DFT results

S₇Y₅ (C2/m, monoclinic), r2SCAN-optimized geometry with lattice parameters b < c < a / LAK / ratio λ/⟨σ⟩ of mean free path to direction-averaged conductivity (constant λ): 64.2 ×10⁻¹⁶ Ω m²
Lu₈Te (P6̄2m, hexagonal), cell and coordinates from the r²SCAN meta-GGA / r²SCAN / product of bulk resistivity and electron mean free path for current along a, with constant mean free path: 46.9 ×10⁻¹⁶ Ω m² / c-axis ρ₀λ figure of merit in the constant-mean-free-path approximation: 10.8 ×10⁻¹⁶ Ω m² / ratio λ/⟨σ⟩ of mean free path to direction-averaged conductivity (constant λ): 22.2 ×10⁻¹⁶ Ω m²